Calculated properties

Compound; System; Functional; Remark; Result
(111) surface of copper, initially bare, with 9.1 hydrogen atoms added per square nanometer; recoil ejection of H from the surface, kick along the outward normal to the H atom, which has 3 H-Cu bonds to the surface and is outermost, 0.66 nm² cell at 0 K; r²SCAN molecular dynamics; this method missed its lab check on differences between elements' cohesive energies; "minimum recoil energy for ejection 2.65 eV; recoil threshold in units of the frozen-atom removal energy 1.01"
a-HfO2 with OH at 6.7 per nm², then chlorine-substituted (Cl for OH, 3.3 per nm²); recoil ejection of HfCl from the surface, kick along the outward normal to the group HfCl as a whole with ligands that it shared with its neighbours, which has 5 Hf-O, 1 Hf-Cl and 1 Cl-Hf bonds to the surface and whose Hf lies 3.39 Å below the highest atom, 1.19 nm² cell at 0 K; r²SCAN molecular dynamics; "not checked against measurements; may be off, as the trajectory didn't conserve energy well; it passes close to another atom; a learned potential made the glass; the threshold for a recoil of one of its atoms alone could be quite different"; E_th (Hf ejected as HfCl2(OH)2) 13.9 eV
β-Si3N4(0001) with 6.0 Si–H bonds and 6.0 NH groups per nm²; recoil ejection of N from the surface, kick along the outward normal to the N atom, which has 3 N-Si bonds to the surface and lies 1.01 Å below the highest atom, 1.50 nm² cell at 0 K; r²SCAN molecular dynamics; not checked against measurements; "minimum recoil energy for ejection 12.8 eV; recoil threshold in units of the frozen-atom removal energy 1.15"
hydrogen-terminated silicon (111) surface (one H per topmost atom) after uptake of 1.7 HF per square nanometer; recoil ejection of F from the surface, kick along the outward normal to the F atom, which has 1 F-Si bond to the surface and lies 0.10 Å below the highest atom, 1.15 nm² cell at 0 K; r²SCAN molecular dynamics; "this method missed its lab check on differences between elements' cohesive energies; may be off, as the trajectory didn't conserve energy well"; E_th (F ejected as F2(SiH)) 4.26 eV
reconstructed amorphous Al2O3 with OH, plus 7.2 HF per nm²; recoil ejection of AlF2 from the surface, kick along the outward normal to the group AlF2 as a whole, which has 1 Al-O and 2 Al-F bonds to the surface and whose Al lies 1.99 Å below the highest atom, 1.11 nm² cell at 0 K; r²SCAN molecular dynamics; "not checked against measurements; it probably comes clear as an ion, and the cost of making it neutral is counted; may be off, as the trajectory didn't conserve energy well; a learned potential made the glass; the threshold for a recoil of one of its atoms alone could be quite different"; E_th (Al ejected as AlF3) 11.0 eV
(2×1)-reconstructed Si0.5Ge0.5(100) surface with one H bonded to each dimer atom and 2.4 HF per nm² added afterward; recoil ejection of F from the surface, kick along the outward normal to the F atom, which has 1 F-Si bond to the surface and is outermost, 1.22 nm² cell at 0 K; r²SCAN molecular dynamics; "not checked against measurements; may be off, as the trajectory didn't conserve energy well"; E_th (F ejected as F3Si) 5.33 eV
bare Ge(111), with adatoms and rest atoms (2×2); recoil ejection of Ge from the surface, kick along the outward normal to the Ge atom, which has 4 Ge-Ge bonds to the surface and is outermost, 1.66 nm² cell at 0 K; r²SCAN molecular dynamics; this method missed its lab check on differences between elements' cohesive energies; "minimum recoil energy for ejection 5.69 eV; recoil threshold in units of the frozen-atom removal energy 1.16"
(101) face of α-cristobalite SiO2 carrying 4.9 F per nm² and then 0.6 added HF per nm²; recoil ejection of H from the surface, kick along the outward normal to the H atom, which has 1 H-O bond to the surface and is outermost, 1.63 nm² cell at 0 K; r²SCAN molecular dynamics; not checked against measurements; "minimum recoil energy for ejection 6.41 eV; recoil threshold in units of the frozen-atom removal energy 1.15"
Mo(110), with half a layer of O in threefold hollows (2×1), then modified (added Cl: 3.6 per nm²); recoil ejection of Cl from the surface, kick along the outward normal to the Cl atom, which has 3 Cl-Mo bonds to the surface and is outermost, 1.12 nm² cell at 0 K; r²SCAN molecular dynamics; this method missed its lab check on differences between elements' cohesive energies; "minimum recoil energy for ejection 4.16 eV; recoil threshold in units of the frozen-atom removal energy 1.02"